We ran r2SCAN on orthorhombic Hf3Bi [Cmcm, No. 63] and found that its V/N is 23 Å^3/atom.
When triclinic C22H24N2O6 [P-1, No. 2] is calculated with r2SCAN+rVV10, the V/N is 8 Å^3/atom.
We ran r2SCAN on orthorhombic La2Rh6GeB [Pmmn, No. 59] and found that its V/N is 17 Å^3/atom.
When monoclinic Fe3B7O14 [Cc, No. 9] is calculated with r2SCAN+U, the V/N is 9 Å^3/atom.
We ran r2SCAN on tetragonal Y2Pd3CuGe4 [P-4m2, No. 115] and found that its V/N is 18 Å^3/atom.
We ran r2SCAN on monoclinic RbTlBe2F8 [C2/m, No. 12] and found that its V/N is 15 Å^3/atom.
We ran r2SCAN on tetragonal Pd15Zn4Bi [P4/mmm, No. 123] and found that its V/N is 15 Å^3/atom.
When orthorhombic Sr2MgZn5 [Cmcm, No. 63] is calculated with r2SCAN, the V/N is 23 Å^3/atom.